Calculated properties

- Sn5Si7 (Cm): HSE06@PBE computed smallest direct gap 0.840 eV
- Ti2S3Se, atomically thin sheet: GFN1-xTB (tight binding) computed smallest direct gap 0.589 eV
- BaPbHf2O6 (P4/mmm), at 5 GPa: PBE0 computed smallest direct gap 5.572 eV
- TaNaSO2 (P4/mmm): GW (G0W0@PBE) computed smallest direct gap 2.339 eV
- Al3PAs2 (Imm2): GGA-PBEsol computed smallest direct gap 1.470 eV
- InSb3Te6, atomically thin sheet, on the lattice of BiSb3Te6: HSE computed smallest direct gap 1.151 eV
- MgPbAl4O8 (F-43m): GGA-PBEsol computed smallest direct gap 2.868 eV
- Si2CO6 (C2), +1.2% uniaxial strain along [010]: GW (G0W0@PBE) computed smallest direct gap 9.518 eV